DFT results

Calculations on the [Zr(H3SiO4)(OH)2(H2O)3]⁺ cation in water (octahedral, singlet, ligand bound by 1 O, protonated at O ×3; ligand, in any protonation state: silicate) with B3LYP-D4/C-PCM with 12 explicit outer waters yield a mean Zr–O_ligand bond distance of 1.996 Å, a mean zirconium–oxygen distance for coordinated OH⁻ of 2.007 Å, an average Zr–OH₂ bond length of 2.273 Å, a number of H-bonds donated to outer-shell waters of 9 and a number of H-bonds accepted by the solute from the outer waters of 5.